Computed values

Crystal & Space group & Case & Theory & Remark & Result \\
\hline
In$_5$Ga$_3$Se$_7$S & P3m1 & +0.8% equibiaxial strain in (0001) & rev-vdW-DF2 & - & strain energy 0.849 meV per atom; mean in-plane stress σ$_∥$ (positive = tensile) 0.640 GPa \\
Sr$_2$Pd$_4$As$_3$ & I$\bar{4}$m2 & +0.5% equibiaxial strain in (001) & PET-OMat-S (machine-learned potential) & - & strain energy 0.331 meV per atom; mean in-plane stress σ$_∥$ (positive = tensile) 0.502 GPa \\
GeSi7C2 & Imm2 & +2.25% shear strain between [010] and [001] & PET-OMat-S (machine-learned potential) & - & strain energy 2.377 meV per atom; shearing stress (τ) 2.157 GPa \\
C$_6$FI$_2$N$_3$O$_6$ & C2 & +2% uniaxial deformation along [001] & rVV10 & - & strain energy 0.191 meV per atom; uniaxial stress (+ tensile, − compressive) 0.158 GPa \\
LaY$_2$O$_4$ & Cmcm & -0.75% equibiaxial strain in (001) & HSE06 hybrid DFT & - & strain energy 1.508 meV per atom; mean in-plane stress σ$_∥$ (positive = tensile) -2.130 GPa \\
InGaP2 & P3m1 & -1.5% biaxial strain in the (0001) plane & GFN1-xTB (tight binding) & - & strain energy 4.965 meV per atom; mean in-plane stress σ$_∥$ (positive = tensile) -2.246 GPa \\
InAlPAs & P3m1 & +3% uniaxial strain along [1-100], other dimensions held & GFN1-xTB (tight binding) & - & strain energy 5.901 meV per atom; uniaxial stress (+ tensile, − compressive) 2.620 GPa \\
FeCoPt5 & R3m & +1.5% uniaxial strain along [0001], other dimensions held & SevenNet-l3i5 (machine-learned potential) & - & strain energy 2.263 meV per atom; uniaxial stress (+ tensile, − compressive) 3.201 GPa \\
SnGe$_3$O$_8$ & C2/m & -1% uniaxial deformation along [100] & rigid-ion Morse (force field) & - & strain energy 0.902 meV per atom; uniaxial stress (+ tensile, − compressive) -2.883 GPa \\
cubic Hf3N4 & I-43d & -3% biaxial strain in the (110) plane & r2SCAN meta-GGA & - & strain energy 27.05 meV per atom; mean in-plane stress σ$_∥$ (positive = tensile) -13.46 GPa \\
MnCu$_3$Fe$_6$Al$_6$ & C2 & -1% equibiaxial strain in (010) & PET-OMat-S (machine-learned potential) & - & strain energy 2.446 meV per atom; mean in-plane stress σ$_∥$ (positive = tensile) -3.317 GPa \\
Pb3Mg3SSe5 & P3m1 & +3% shear strain between [0001] and [1-100] & r2SCAN meta-GGA & - & strain energy 2.835 meV per atom; shearing stress (τ) 1.248 GPa \\
Ni$_2$In$_3$ & P$\bar{3}$m1 & -1.2% uniaxial deformation along [0001] & CHGNet 0.3.0 (machine-learned potential) & - & strain energy 0.771 meV per atom; uniaxial stress (+ tensile, − compressive) -1.161 GPa \\
CaGe$_4$O$_9$ & C2 & -0.5% equibiaxial strain in (010) & MACE-MPA-0 (machine-learned potential) & - & strain energy 0.415 meV per atom; mean in-plane stress σ$_∥$ (positive = tensile) -1.058 GPa \\
Cd$_6$S$_2$Se$_3$Te & Cm & +1.6% equibiaxial strain in (001) & MACE-MPA-0 (machine-learned potential) & - & strain energy 2.437 meV per atom; mean in-plane stress σ$_∥$ (positive = tensile) 0.809 GPa \\
NbV5 & P-3m1 & -1% uniaxial strain along [0001] & MACE-MPA-0 (machine-learned potential) & - & strain energy 0.252 meV per atom; uniaxial stress (+ tensile, − compressive) -0.534 GPa \\
Al$_2$TaNbO$_8$ & Cm & -3% equibiaxial strain in (100) & DFT (PBEsol) & - & strain energy 23.89 meV per atom; mean in-plane stress σ$_∥$ (positive = tensile) -10.75 GPa \\
CoPt3 & Pm-3m & +0.5% uniaxial strain along [001] & PET-OMat-S (machine-learned potential) & - & strain energy 0.182 meV per atom; uniaxial stress (+ tensile, − compressive) 0.795 GPa \\
Sr$_3$SiO & Imma & +1% equibiaxial strain in (100), other strain components zero & DFT (PBEsol) & - & strain energy 1.879 meV per atom; mean in-plane stress σ$_∥$ (positive = tensile) 1.236 GPa \\
NaBa$_4$Ta$_3$O$_{12}$ & Im$\bar{3}$m & +4.5% shear, axes [110] and [001] & MACE-MPA-0 (machine-learned potential) & - & strain energy 7.124 meV per atom; shearing stress (τ) 3.440 GPa \\
C6H4Br2O2S & Pc & +2% biaxial strain in the (001) plane, other dimensions held & PET-MAD-S 1.6+D3(BJ) (machine-learned potential) & - & strain energy 0.657 meV per atom; mean in-plane stress σ$_∥$ (positive = tensile) 0.359 GPa \\
Pd3Si4 & C2/m & -1% biaxial strain in the (001) plane & PET-OMat-S (machine-learned potential) & - & strain energy 1.816 meV per atom; mean in-plane stress σ$_∥$ (positive = tensile) -1.780 GPa \\
Cd$_3$S$_2$Te & Cm & +4.5% equibiaxial strain in (001) & HSE06 hybrid DFT & doubtful: two programs disagree under PBEsol & strain energy 29.61 meV per atom \\
Mg2PN3 & Cmc21 & +2.4% uniaxial strain along [010], other dimensions held & DFT (PBEsol) & - & strain energy 5.117 meV per atom; uniaxial stress (+ tensile, − compressive) 6.459 GPa \\